Simulation summary

[PBEsol on HSE06 geometries] β-Ga2O3, copper incorporated on the gallium sublattice, charge +1, spin 3/2, on the Ga site with 6 O at a mean 2.00 Å, about Cs symmetry, nucleus: Ga with 4 O at 1.81 to 1.93 Å, 3.48 Å from the atom with the most spin, mean of 2 alike (remark: not a gapped ground state in this method): ⁶⁹Ga quadrupole coupling constant = 30.9 MHz, ∫(ρ↑ − ρ↓) dV over the atom's Voronoi cell = 0.000 electrons
[HSE06] GaN, interstitial hydrogen atom complexed with the nitrogen self-interstitial, charge +1, spin 1/2, about C1 symmetry, nucleus: Ga with 4 N at 1.89 to 1.99 Å, 2.73 Å from the atom with the most spin: ⁶⁹Ga quadrupole coupling constant = 49.9 MHz, EFG asymmetry parameter η = 0.26, ∫(ρ↑ − ρ↓) dV over the atom's Voronoi cell = 0.021 electrons, PAW-sphere s spin population of the atom = 0.004 electrons, spin-up minus spin-down p occupation in the atom's PAW sphere = 0.018 electrons, d-projected spin magnetization within the atom's PAW sphere = 0.008 electrons